Simulation summary

Crystal	System	Functional	Remark	Result
isolated neutral Sc–Cu diatomic system	lowest electronic state found, head-on collision, vs. center-of-mass energy	scalar-relativistic ωB97M-V	not checked against measurements	turning-point distance for a collision energy of 1000 eV 0.514 Å; turning-point distance for a collision energy of 3000 eV 0.3488 Å
isolated neutral Mg–Ni diatomic system	lowest electronic state found, head-on collision, vs. center-of-mass energy	scalar-relativistic MP2	not checked against measurements; less sure, as one determinant describes the pair poorly	turning-point distance for a collision energy of 30 eV 1.113 Å
isolated neutral K–Cr diatomic system	lowest electronic state found, head-on collision, vs. center-of-mass energy	scalar-relativistic ωB97M-V	not checked against measurements	turning-point distance for a collision energy of 1 eV 2.111 Å; turning-point distance for a collision energy of 3 eV 1.851 Å; turning-point distance for a collision energy of 10 eV 1.527 Å; turning-point distance for a collision energy of 30 eV 1.237 Å; turning-point distance for a collision energy of 100 eV 0.932 Å; turning-point distance for a collision energy of 300 eV 0.704 Å
isolated neutral H–Ga diatomic system	lowest electronic state found, head-on collision, vs. center-of-mass energy	scalar-relativistic Hartree-Fock	not checked against measurements	turning-point distance for a collision energy of 1000 eV 0.1628 Å; turning-point distance for a collision energy of 3000 eV 0.0828 Å
isolated neutral Be–Ca diatomic system	lowest electronic state found, head-on collision, vs. center-of-mass energy	scalar-relativistic PBE0	not checked against measurements	turning-point distance for a collision energy of 1 eV 2.198 Å; turning-point distance for a collision energy of 3 eV 1.782 Å; turning-point distance for a collision energy of 10 eV 1.286 Å; turning-point distance for a collision energy of 30 eV 0.982 Å; turning-point distance for a collision energy of 100 eV 0.702 Å; turning-point distance for a collision energy of 300 eV 0.4601 Å
isolated neutral Cs–Ir diatomic system	lowest electronic state found, head-on collision, vs. center-of-mass energy	scalar-relativistic CCSD(T)	not checked against measurements; less sure, as one determinant describes the pair poorly	turning-point distance for a collision energy of 1000 eV 0.771 Å; turning-point distance for a collision energy of 3000 eV 0.568 Å
isolated neutral Ru–Pb diatomic system	lowest electronic state found, head-on collision, vs. center-of-mass energy	scalar-relativistic r²SCAN	not checked against measurements	turning-point distance for a collision energy of 1000 eV 0.751 Å; turning-point distance for a collision energy of 3000 eV 0.550 Å
isolated neutral Fe–Ba diatomic system	lowest electronic state found, head-on collision, vs. center-of-mass energy	scalar-relativistic Hartree-Fock	not checked against measurements	turning-point distance for a collision energy of 10 eV 1.787 Å; turning-point distance for a collision energy of 30 eV 1.410 Å; turning-point distance for a collision energy of 100 eV 1.102 Å; turning-point distance for a collision energy of 300 eV 0.866 Å; turning-point distance for a collision energy of 1000 eV 0.626 Å; turning-point distance for a collision energy of 3000 eV 0.4495 Å
an isolated pair of neutral Ca and In atoms	lowest electronic state found, head-on collision, by centre-of-mass energy	scalar-relativistic LDA	not checked against measurements	turning-point distance for a collision energy of 1 eV 2.225 Å; turning-point distance for a collision energy of 3 eV 2.023 Å; turning-point distance for a collision energy of 10 eV 1.720 Å; turning-point distance for a collision energy of 30 eV 1.420 Å; turning-point distance for a collision energy of 100 eV 1.100 Å; turning-point distance for a collision energy of 300 eV 0.832 Å
isolated neutral F–Tc diatomic system	lowest electronic state found, head-on collision, vs. center-of-mass energy	scalar-relativistic LDA	not checked against measurements	turning-point distance for a collision energy of 1000 eV 0.457 Å; turning-point distance for a collision energy of 3000 eV 0.2991 Å
isolated neutral Cr–Rh diatomic system	lowest electronic state found, head-on collision, vs. center-of-mass energy	scalar-relativistic PBE0	not checked against measurements	turning-point distance for a collision energy of 1 eV 1.683 Å; turning-point distance for a collision energy of 3 eV 1.588 Å; turning-point distance for a collision energy of 10 eV 1.421 Å; turning-point distance for a collision energy of 30 eV 1.234 Å; turning-point distance for a collision energy of 100 eV 1.009 Å; turning-point distance for a collision energy of 300 eV 0.801 Å
isolated neutral Ne–Cs diatomic system	lowest electronic state found, head-on collision, vs. center-of-mass energy	scalar-relativistic PBE0	not checked against measurements	turning-point distance for a collision energy of 1000 eV 0.510 Å
isolated neutral Al–La diatomic system	lowest electronic state found, head-on collision, vs. center-of-mass energy	scalar-relativistic MP2	not checked against measurements	turning-point distance for a collision energy of 1 eV 2.075 Å; turning-point distance for a collision energy of 3 eV 1.931 Å; turning-point distance for a collision energy of 10 eV 1.686 Å; turning-point distance for a collision energy of 30 eV 1.421 Å; turning-point distance for a collision energy of 100 eV 1.094 Å; turning-point distance for a collision energy of 300 eV 0.796 Å
isolated neutral Cr–Se diatomic system	lowest electronic state found, head-on collision, vs. center-of-mass energy	scalar-relativistic PBE0	not checked against measurements	turning-point distance for a collision energy of 1000 eV 0.547 Å; turning-point distance for a collision energy of 3000 eV 0.3841 Å
isolated neutral Si–Mn diatomic system	lowest electronic state found, head-on collision, vs. center-of-mass energy	scalar-relativistic r²SCAN	not checked against measurements	turning-point distance for a collision energy of 1000 eV 0.4463 Å; turning-point distance for a collision energy of 3000 eV 0.2945 Å
isolated neutral C–Ir diatomic system	lowest electronic state found, head-on collision, vs. center-of-mass energy	scalar-relativistic r²SCAN	not checked against measurements; lacks spin-orbit coupling, which matters here	turning-point distance for a collision energy of 1 eV 1.262 Å; turning-point distance for a collision energy of 3 eV 1.231 Å; turning-point distance for a collision energy of 10 eV 1.151 Å; turning-point distance for a collision energy of 30 eV 1.022 Å; turning-point distance for a collision energy of 100 eV 0.834 Å
isolated neutral N–Ba diatomic system	lowest electronic state found, head-on collision, vs. center-of-mass energy	scalar-relativistic r²SCAN	not checked against measurements	turning-point distance for a collision energy of 1 eV 1.514 Å; turning-point distance for a collision energy of 3 eV 1.449 Å; turning-point distance for a collision energy of 10 eV 1.314 Å; turning-point distance for a collision energy of 30 eV 1.141 Å; turning-point distance for a collision energy of 100 eV 0.913 Å; turning-point distance for a collision energy of 300 eV 0.680 Å
isolated neutral Ar–Rb diatomic system	lowest electronic state found, head-on collision, vs. center-of-mass energy	scalar-relativistic LDA	not checked against measurements	turning-point distance for a collision energy of 1 eV 2.417 Å; turning-point distance for a collision energy of 3 eV 2.131 Å; turning-point distance for a collision energy of 10 eV 1.788 Å; turning-point distance for a collision energy of 30 eV 1.449 Å; turning-point distance for a collision energy of 100 eV 1.083 Å; turning-point distance for a collision energy of 300 eV 0.800 Å
isolated neutral Ag–Os diatomic system	lowest electronic state found, head-on collision, vs. center-of-mass energy	scalar-relativistic r²SCAN	not checked against measurements; lacks spin-orbit coupling, which matters here	turning-point distance for a collision energy of 1 eV 2.026 Å; turning-point distance for a collision energy of 3 eV 1.914 Å; turning-point distance for a collision energy of 10 eV 1.714 Å; turning-point distance for a collision energy of 30 eV 1.475 Å; turning-point distance for a collision energy of 100 eV 1.206 Å
isolated neutral Zn–Sn diatomic system	lowest electronic state found, head-on collision, vs. center-of-mass energy	scalar-relativistic PBE0	not checked against measurements	turning-point distance for a collision energy of 1 eV 2.038 Å; turning-point distance for a collision energy of 3 eV 1.877 Å; turning-point distance for a collision energy of 10 eV 1.633 Å; turning-point distance for a collision energy of 30 eV 1.381 Å; turning-point distance for a collision energy of 100 eV 1.112 Å; turning-point distance for a collision energy of 300 eV 0.878 Å
isolated neutral Co–Y diatomic system	lowest electronic state found, head-on collision, vs. center-of-mass energy	scalar-relativistic PBE0	not checked against measurements	turning-point distance for a collision energy of 1000 eV 0.591 Å; turning-point distance for a collision energy of 3000 eV 0.411 Å
isolated neutral Rb–Au diatomic system	lowest electronic state found, head-on collision, vs. center-of-mass energy	scalar-relativistic MP2	not checked against measurements	turning-point distance for a collision energy of 1000 eV 0.713 Å; turning-point distance for a collision energy of 3000 eV 0.520 Å
isolated neutral Li–Cr diatomic system	lowest electronic state found, head-on collision, vs. center-of-mass energy	scalar-relativistic LDA	not checked against measurements	turning-point distance for a collision energy of 1000 eV 0.2568 Å; turning-point distance for a collision energy of 3000 eV 0.1442 Å
an isolated pair of neutral Mg and Ba atoms	lowest electronic state found, head-on collision, by centre-of-mass energy	scalar-relativistic r²SCAN	not checked against measurements	turning-point distance for a collision energy of 1000 eV 0.540 Å; turning-point distance for a collision energy of 3000 eV 0.3621 Å
isolated neutral Br–Sn diatomic system	lowest electronic state found, head-on collision, vs. center-of-mass energy	scalar-relativistic r²SCAN	not checked against measurements	turning-point distance for a collision energy of 1000 eV 0.672 Å; turning-point distance for a collision energy of 3000 eV 0.474 Å
an isolated pair of neutral Fe and Br atoms	lowest electronic state found, head-on collision, by centre-of-mass energy	scalar-relativistic ωB97M-V	not checked against measurements	turning-point distance for a collision energy of 1000 eV 0.566 Å; turning-point distance for a collision energy of 3000 eV 0.3929 Å
an isolated pair of neutral Cu and W atoms	lowest electronic state found, head-on collision, by centre-of-mass energy	scalar-relativistic CCSD(T)	not checked against measurements; lacks spin-orbit coupling, which matters here	turning-point distance for a collision energy of 10 eV 1.544 Å; turning-point distance for a collision energy of 30 eV 1.323 Å
isolated neutral Na–Tc diatomic system	lowest electronic state found, head-on collision, vs. center-of-mass energy	scalar-relativistic Hartree-Fock	not checked against measurements	turning-point distance for a collision energy of 3000 eV 0.3223 Å
isolated neutral B–Au diatomic system	lowest electronic state found, head-on collision, vs. center-of-mass energy	scalar-relativistic MP2	not checked against measurements	turning-point distance for a collision energy of 1000 eV 0.4269 Å; turning-point distance for a collision energy of 3000 eV 0.2795 Å
isolated neutral H–Hg diatomic system	lowest electronic state found, head-on collision, vs. center-of-mass energy	scalar-relativistic r²SCAN	not checked against measurements	turning-point distance for a collision energy of 1 eV 1.311 Å; turning-point distance for a collision energy of 3 eV 1.184 Å; turning-point distance for a collision energy of 10 eV 0.986 Å; turning-point distance for a collision energy of 30 eV 0.778 Å; turning-point distance for a collision energy of 100 eV 0.556 Å; turning-point distance for a collision energy of 300 eV 0.3813 Å
isolated neutral Ni–Rh diatomic system	lowest electronic state found, head-on collision, vs. center-of-mass energy	scalar-relativistic MP2	not checked against measurements; far from CCSD(T), as second order isn't enough	turning-point distance for a collision energy of 3 eV 1.558 Å; turning-point distance for a collision energy of 10 eV 1.439 Å
isolated neutral Ga–Zr diatomic system	lowest electronic state found, head-on collision, vs. center-of-mass energy	scalar-relativistic PBE0	not checked against measurements	turning-point distance for a collision energy of 1 eV 1.986 Å; turning-point distance for a collision energy of 3 eV 1.847 Å; turning-point distance for a collision energy of 10 eV 1.618 Å; turning-point distance for a collision energy of 30 eV 1.365 Å; turning-point distance for a collision energy of 100 eV 1.079 Å; turning-point distance for a collision energy of 300 eV 0.830 Å